* hydroxylated α-cristobalite SiO₂(101) (single silanols, 4.9 OH/nm²), band of the bend of OH bonded to Si (mixed with the Si-O stretch of OH bonded to Si; the 4th highest in wavenumber of 4 such; one mode per cell) at the reacting site after the step O-H* + Si(nPr)(OMe)3 → O-Si(nPr)(OMe)2* + MeOH, supercell cross-section 1.6 nm²: PBEsol (remark: such values missed their lab check in r2SCAN+rVV10; the product may have lower forms) ω_harm 886 1/cm